DFT results

Formula & Symmetry & System & Functional & Atomic volume [Å³/atom] \\
\hline
Mg4N6NbTa & Cm, #8 & (100) in-plane biaxial strain of +1.6% & r²SCAN & 13.4 \\